We ran r2SCAN on tetragonal PdPtGe (No. 129) and found that its density of states within about 0.4 eV of the Fermi level is 0.180 states/eV per atom, its shear modulus (Hill average) is 42.02 GPa, its Young's modulus (Hill average) is 116.6 GPa, its elastic constant C11 is 219.9 GPa, its elastic constant C12 is 149.8 GPa and its elastic constant C13 is 127.2 GPa. When orthorhombic BaCo₂Ga₅(100) surface (No. 71) (film thickness 10.1 Å) is calculated with N12 (remark: doubtful: it includes the strain energy of another functional's geometry), the surface energy is 1.20 J/m². We ran PBEsol on a lead substitutional on tin (Pb_{Sn}) in tetragonal Sc₆AlSn (No. 123) (1-in-4 replacement) and found that its density of states within about 0.4 eV of the Fermi level is 1.421 states/eV per atom. We ran r2SCAN on orthorhombic SrZnGa(010) surface (No. 44) (film thickness 11.3 Å) (remark: doubtful) and found that its density of states within about 0.2 eV of the Fermi level is 0.410 states/eV per atom. When orthorhombic Mg₇PdC₄ (No. 38) (middle pair) is calculated with LDA (remark: doubtful: it includes the strain energy of another functional's geometry), the interaction energy of the pair (negative for attraction) is -0.640 eV. We ran HSE06 on trigonal ordered Hg₀.₂₅Zn₀.₇₅S(112̄0) surface (No. 156) (film thickness 3.9 Å) and found that its surface energy is 0.25 J/m². We ran SG4 on monoclinic ZnSnGeO₅ (No. 15) and found that its mean electron effective mass is 0.26 electron masses. When the (101) surface of ThCl4 (I41/a) (11.5 Å film) is calculated with HISS+SOC, the electron affinity is 3.56 eV.